formula, space group, system, theory, remark, ΔEf [eV/atom], experiment
PbZnSbF, No. 129, -, PET-MAD-S 1.6 (machine-learned potential), -, -0.97, -
Nb4Te4SeS, P2/m, 2 + 2 superlattice, DFT-PBEsol, -, -0.67, -
TlRbLi2TeSe, No. 25, "SL with (m, n) = (3, 3)", r2SCAN-L, doubtful: it includes the strain energy of another functional's geometry, -1.05, -
AcHFI, No. 160, -, r2SCAN+D3(BJ), -, -2.47, -
Fe3Pd2Pt2Ni, No. 107, "SL with (m, n) = (1, 1)", mBEEF, doubtful: it includes the strain energy of another functional's geometry, -0.29, -
WPtRhCo, Ama2, 1 + 1 superlattice, DFT-HSE06, doubtful: it includes the strain energy of another functional's geometry, -0.24, -
Ba2Ag4Zn2SiGe, No. 25, "SL with (m, n) = (1, 1)", optB86b-vdW, doubtful: it includes the strain energy of another functional's geometry, -0.23, -
Zr8TeSe2S, Cm, 1 + 1 superlattice, r2SCAN+SOC, doubtful: it includes the strain energy of another functional's geometry, -0.96, -
B2SbP, No. 26, -, DFT-HSE06, -, 0.01, -
LiLuPdSi, No. 216, -, SevenNet-0 (machine-learned potential), -, -0.68, -
Mg4Y6AlZn, No. 10, "SL with (m, n) = (1, 1)", DFT-HSE06, doubtful: it includes the strain energy of another functional's geometry, -0.25, -
Y5C, No. 166, -, BLYP, doubtful: it includes the strain energy of another functional's geometry, -0.21, -
Cs2PdSb2, No. 63, -, DFT-PBEsol, -, -0.50, -
SmScP2, R-3m, -, DFT-PBEsol, -, -1.40, -
IrRh2Ga3, P4/mmm, -, r2SCAN-L, doubtful: it includes the strain energy of another functional's geometry, -0.57, -
CuAlTe2, I-42d, -, PET-MAD-S 1.6 (machine-learned potential), -, -0.43, -
Lu2SbBi, R-3m, -, DFT-PBEsol, -, -0.89, -
Hf2Ni3CuGa2, No. 156, -, r2SCAN-L, doubtful: it includes the strain energy of another functional's geometry, -0.52, -
YSiGe, No. 191, "SL with (m, n) = (1, 1)", r2SCAN+D3(BJ)+SOC, -, -0.56, -
Ba2SnPbO6, No. 123, "SL with (m, n) = (1, 1)", SevenNet-l3i5 (machine-learned potential), -, -1.93, -
TaPt3, No. 187, -, DFT-r2SCAN, -, -0.36, -
CuAuS2F2, P2/m, 1 + 1 superlattice, HSE06+D3(BJ), -, -0.46, -
HfScGa4, No. 51, "SL with (m, n) = (2, 2)", SevenNet-0 (machine-learned potential), -, -0.46, -
LaGaSe2, No. 31, -, TPSS, -, -1.46, -
Po3P2, No. 166, -, rev-vdW-DF2, -, 0.22, -
Cu2SiGeAs2S2, No. 160, "SL with (m, n) = (2, 2)", DFT-r2SCAN, -, -0.32, -
SrNiSnGe2, I4mm, -, DFT-PBEsol, -, -0.48, -
LuScH2Br4, No. 187, "SL with (m, n) = (1, 1)", MS0, doubtful: it includes the strain energy of another functional's geometry, -1.55, -
AuRhS2, No. 13, -, optPBE-vdW, doubtful: it includes the strain energy of another functional's geometry, -0.40, -
L12 trinickel silicide, -, -, DFT-r2SCAN, -, -0.44, "formation enthalpy = -35.5 kcal/mol (β', cubic)"
hexagonal gadolinium sesquioxide, -, -, MACE-MPA-0 (machine-learned potential), -, -3.59, Gd2O3 (Ia-3): formation enthalpy = -1820 kJ/mol
gallium monoselenide, -, 2D sheet, rev-vdW-DF2, -, -0.54, -